Calculated properties

Nb₃Au (space group Cmmm) by r2SCAN -> states at Fermi level with spin-orbit coupling 0.71 per eV per atom
LaZnSn (space group P-6m2) by r2SCAN -> states at Fermi level with spin-orbit coupling 0.56 per eV per atom
CaY₂CuAu₂In₃ (space group Amm2) by r2SCAN -> states at Fermi level with spin-orbit coupling 0.45 per eV per atom
ThPoS (space group Pnma) by r2SCAN+rVV10 -> states at Fermi level with spin-orbit coupling 0.02 per eV per atom